When VW4Si10 (Fmmm, #69) is calculated with PBEsol, the density of states within about 0.4 eV of the Fermi energy is 0.229 states/eV per atom, the GH is 175.1 GPa, the Hill Young's modulus EH is 416.3 GPa, the Poisson's ratio (Hill) is 0.189, the longitudinal sound velocity vl (polycrystalline) is 7.143 km s⁻¹ and the isotropic aggregate VS is 4.424 km s⁻¹.
When TiVS2 (P-31m, #162) is calculated with PET-OMat-S (machine-learned potential), the GH is 103.7 GPa, the Hill Young's modulus EH is 245.6 GPa, the highest Γ-point phonon frequency of the simulation cell is 389.4 cm-1, the E_mix (ref. TiS and VS, both P63/mmc) is 9.048 meV/atom, the Poisson's ratio (Hill) is 0.185 and the longitudinal sound velocity vl (polycrystalline) is 7.473 km s⁻¹.
We ran r2SCAN on the ScTiO(110) surface (P4/nmm, #129) (4.4 Å thick layer) and found that its workfunction is 3.2 eV.
When the Ag8Sb(100) surface (I4/mmm, #139) (17.4 Å thick layer) is calculated with HSE06 (remark: doubtful: it includes the strain energy of another functional's geometry), the specific surface energy is 0.8 J m⁻².
When Sr incorporated on the Ta sublattice in L12 TaRh3 (Pm-3m, #221) (substitution level 1/8) is calculated with r2SCAN (remark: doubtful), the substitution energy is 3.2 eV.
We ran r2SCAN on the (110) surface of ZrTi2Ru3 (P4/mmm) (4.4 Å film) and found that its specific surface energy is 2.4 J m⁻².
We ran OFR2 on HfTi7Zn4N4 (P-3m1, #164) (pair in the middle configuration) and found that its density of states within about 0.4 eV of the Fermi energy is 0.505 states/eV per atom.
We ran M05 on Ta2Ga2O2BrCl7 (P1, #1) and found that its calculated band gap Eg is 3.7 eV.